crystal & symmetry & case & method & near-Fermi-level density of states (DOS, window half-width ≈ 0.4 eV) [states/eV per atom] \\
\hline
CaMg14Hf & P-6m2 & Li substituting for Mg (next to 2 Ca and 10 Mg), 1 in 28 & HSE06 & 0.453 \\